Computed values

Q: What does PET-OMAD-S (machine-learned potential) give for Cu$_{2}$HgSiTeS$_{3}$ [Cm]?
A: The shear modulus (Hill average) is 25.36 GPa, the Young's modulus (Hill average) is 67.75 GPa, the highest zone-centre vibration of the computed cell is 478.9 cm⁻¹, the energy of mixing from Cu2HgSiTe4 and Cu2HgSiS4 in the I-42m structure is 25.27 meV/atom, the Poisson's ratio (Hill average) is 0.336 and the longitudinal speed of sound in a polycrystal is 4.198 km/s.

Task: estimate the SevenNet-l3i5+D3(BJ) (machine-learned potential) result for Sc$_{2}$CF$_{2}$ [R$\bar{3}$m].
Answer: shear modulus (Hill average) 38.48 GPa, Young's modulus (Hill average) 98.50 GPa, elastic constant C11 236.4 GPa, elastic constant C12 77.20 GPa, elastic constant C13 48.23 GPa and elastic constant C33 52.42 GPa